At the optB88-vdW//rev-vdW-DF2 level, the reaction SiHCl3* → SiHCl2* + Cl* on Si-terminated PtSi(011) (axes b < a < c) precovered with 3.8 CH2CHCH2 per nm² (1.58 nm² cell) (remark: the same calculation in rev-vdW-DF2 missed its lab check on clean surfaces' barriers; the barrier may be too high, as the path starts above the reactants' lowest state; the layer rearranges into a higher form than its reference, and a lower one may exist; DFT didn't follow the whole path; the clean surface's value is doubtful) shows a change in apparent activation energy relative to the clean surface, both measured from the gas phase of 0.80 eV. At the optB88-vdW//rev-vdW-DF2 level, the reaction Ti(N(CH3)2)4* → Ti(CH3NCH2)(N(CH3)2)3* + H* on Si-terminated C54-TiSi2(111) precovered with 3.9 N(CH3)2 per nm² (slab area 1.82 × 10⁻¹⁴ cm² per cell) (remark: the same calculation in rev-vdW-DF2 missed its lab check on clean surfaces' barriers; the search may have missed a lower arrangement of the layer; it binds differently on the clean surface) shows a change in apparent activation energy relative to the clean surface, both measured from the gas phase of 1.45 eV. According to optB88-vdW//rev-vdW-DF2, the elementary step MoBr₄* → MoBr₃* + Br* on Zn-covered Mo(110) with 14.3 preadsorbed Zn atoms per nm² (slab area 1.12 × 10⁻¹⁴ cm² per cell) (remark: the same calculation in rev-vdW-DF2 missed its lab check on clean surfaces' barriers; the clean surface's value is doubtful) has a change in apparent activation energy relative to the clean surface, both measured from the gas phase of 4.24 eV. According to rev-vdW-DF2, cleavage of Si₂H₆* into SiH₃SiH₂* + H* on a tetragonal MoSi₂(112) slab terminated by Si and pre-covered by 2.4 (CH₃)₃CN per nm² (slab area 1.65 × 10⁻¹⁴ cm² per cell) (remark: this method missed its lab check on clean surfaces' barriers; the clean surface's cell may differ in width; it binds differently on the clean surface) has a change in apparent activation energy relative to the clean surface, both measured from the gas phase of 0.40 eV. According to r²SCAN+rVV10//rev-vdW-DF2, the reaction Rh(acac)(cod)* → Rh(cyclo[CCH2CH2CHCHCH2CH2CH])(acac)* + H* on Rh(211) precovered with 11.2 H per nm² (1.78 nm² cell, acac: acetylacetonate, cod: 1,5-cyclooctadiene) (remark: the same calculation in rev-vdW-DF2 missed its lab check on clean surfaces' barriers; the clean surface was searched harder than the layer; the slab's lower magnetic state isn't used; it binds differently on the clean surface) has a change in apparent activation energy relative to the clean surface, both measured from the gas phase of 1.18 eV. At the optB88-vdW//rev-vdW-DF2 level, the reaction Ru(C6H6)(chd)* → Ru(C6H6)* + chd* on Ru(0001) precovered with 3.8 NH per nm² (1.59 nm² cell, chd: 1,3-cyclohexadiene) (remark: the same calculation in rev-vdW-DF2 missed its lab check on clean surfaces' barriers; the clean surface's value is doubtful; only an estimate, as no saddle converged; it binds differently on the clean surface) shows a change in apparent activation energy relative to the clean surface, both measured from the gas phase of 3.17 eV. At the optB88-vdW//rev-vdW-DF2 level, the reaction Ir(Me-amd)(CO)2* → Ir(Me-amd)(CO)* + CO* on Ir(111) precovered with 7.4 Si per nm² (1.61 nm² cell, Me-amd: N,N'-dimethylacetamidinate) (remark: the same calculation in rev-vdW-DF2 missed its lab check on clean surfaces' barriers; the barrier may be far too high, as the path may not begin at the reactant's lowest pose; it binds differently on the clean surface) shows a change in apparent activation energy relative to the clean surface, both measured from the gas phase of 1.99 eV. According to optB88-vdW//rev-vdW-DF2, cleavage of WOCl₄* into WOCl₃* + Cl* on a tetragonal WSi₂(112) slab terminated by Si and pre-covered by 4.8 CH₃ per nm² (slab area 1.24 × 10⁻¹⁴ cm² per cell) (remark: the same calculation in rev-vdW-DF2 missed its lab check on clean surfaces' barriers; the surface itself rearranges; the layer rearranges into a higher form than its reference, and a lower one may exist; the clean surface was searched harder than the layer; DFT didn't follow the whole path; it binds differently on the clean surface; the clean surface's value is doubtful) has a change in apparent activation energy relative to the clean surface, both measured from the gas phase of 2.58 eV. According to optB88-vdW//rev-vdW-DF2, the SiH₃Cl* → SiH₃* + Cl* step on Ni/Si-terminated NiSi(111) carrying 1.3 preadsorbed N,N'-diisopropylacetamidinate (iPr-amd) ligands per nm² (1.54 nm² cell, iPr-amd: N,N'-diisopropylacetamidinate) (remark: the same calculation in rev-vdW-DF2 missed its lab check on clean surfaces' barriers; the clean surface was searched harder than the layer; only an estimate, as no saddle converged; the clean surface's cell may differ in width; it binds differently on the clean surface) has a change in apparent activation energy relative to the clean surface, both measured from the gas phase of -0.35 eV. At the optB88-vdW//rev-vdW-DF2 level, the SiHCl₃* → SiHCl₂* + Cl* step on Si-terminated CoSi₂(111) at a 1,4-diisopropyl-1,4-diazabutadiene (iPr-dad) precoverage of 0.7 nm⁻² (1.49 nm² cell, iPr-dad: 1,4-diisopropyl-1,4-diazabutadiene) (remark: the same calculation in rev-vdW-DF2 missed its lab check on clean surfaces' barriers; the clean surface's cell may differ in width) shows a change in apparent activation energy relative to the clean surface, both measured from the gas phase of -0.49 eV. At the rev-vdW-DF2 level, the reaction Ni(iPr-amd)2* → Ni(iPr-amd)* + iPr-amd* on Al/Ni-terminated NiAl(110) precovered with 4.9 C2H5 per nm² (1.64 nm² cell, iPr-amd: N,N'-diisopropylacetamidinate) (remark: this method missed its lab check on clean surfaces' barriers; the barrier may be too high, as the path starts above the reactants' lowest state; the clean surface was searched harder than the layer; it binds differently on the clean surface) shows a change in apparent activation energy relative to the clean surface, both measured from the gas phase of 4.10 eV. At the r²SCAN+rVV10//rev-vdW-DF2 level, the dissociation SiHCl₃* → SiHCl₂* + Cl* on the Ni-terminated δ-Ni₂Si(100) surface (axis setting b < a < c) precovered with 22.9 Ni atoms per nm² (slab area 1.05 × 10⁻¹⁴ cm² per cell) (remark: the same calculation in rev-vdW-DF2 missed its lab check on clean surfaces' barriers; may include the slab's own magnetism; the saddle is mainly another motion than the bond's breaking; it binds differently on the clean surface) shows a change in apparent activation energy relative to the clean surface, both measured from the gas phase of 0.72 eV. According to RPBE//rev-vdW-DF2, the reaction Ni(CH2CHCH2)(Cp)* → Ni(cyclo[CCHCHCHCH])(CH2CHCH2)* + H* on Si-terminated NiSi2(111) precovered with 15.6 Ni per nm² (slab area 1.15 × 10⁻¹⁴ cm² per cell) (remark: it binds differently on the clean surface) has a change in apparent activation energy relative to the clean surface, both measured from the gas phase of -0.05 eV. According to rev-vdW-DF2, the dissociation of adsorbed SiH₂I₂ into adsorbed SiH₂I and adsorbed I on the Si-terminated (011) surface of IrSi (b < a < c setting) precovered with 19.1 Ir per nm² (slab area 1.57 × 10⁻¹⁴ cm² per cell) (remark: this method missed its lab check on clean surfaces' barriers; the surface itself rearranges; the saddle is mainly another motion than the bond's breaking; the clean surface's value is doubtful) has a change in apparent activation energy relative to the clean surface, both measured from the gas phase of -0.78 eV. According to r²SCAN+rVV10//rev-vdW-DF2, the surface reaction SiH₃Cl_ad → SiH₃_ad + Cl_ad on Si-terminated NbSi₂(101̄2) in the presence of 16.3 coadsorbed F per nm² (slab area 1.53 × 10⁻¹⁴ cm² per cell) (remark: the same calculation in rev-vdW-DF2 missed its lab check on clean surfaces' barriers; the layer has a lower arrangement that the search missed; the barrier may be too high, as the path starts above the reactants' lowest state; the saddle has no imaginary mode on a rigid slab; the surface itself rearranges; the layer rearranges into a higher form than its reference, and a lower one may exist; may include a further rebuilding of the surface; it binds differently on the clean surface) has a change in apparent activation energy relative to the clean surface, both measured from the gas phase of 3.95 eV. At the r²SCAN+rVV10//rev-vdW-DF2 level, the reaction ScCp2Cl* → Sc(cyclo[CCHCHCHCH])CpCl* + H* on Al/Sc-terminated Al3Sc(111) precovered with 5.4 C2H5 per nm² (slab area 2.03 × 10⁻¹⁴ cm² per cell) (remark: the same calculation in rev-vdW-DF2 missed its lab check on clean surfaces' barriers; the barrier may be too high, as the path starts above the reactants' lowest state; it binds differently on the clean surface) shows a change in apparent activation energy relative to the clean surface, both measured from the gas phase of 2.13 eV. According to r²SCAN+rVV10//rev-vdW-DF2, the surface reaction Ta(CH₃)₃Cl₂_ad → Ta(CH₃)₃Cl_ad + Cl_ad on Al-terminated Al₃Ta(110) in the presence of 17.2 coadsorbed H per nm² (slab area 1.4 × 10⁻¹⁴ cm² per cell) (remark: the same calculation in rev-vdW-DF2 missed its lab check on clean surfaces' barriers; the barrier may be too high, as the path starts above the reactants' lowest state; the surface itself rearranges; the layer rearranges into a higher form than its reference, and a lower one may exist; the search may have missed a lower arrangement of the layer; may include a further rebuilding of the surface; it binds differently on the clean surface) has a change in apparent activation energy relative to the clean surface, both measured from the gas phase of 0.29 eV.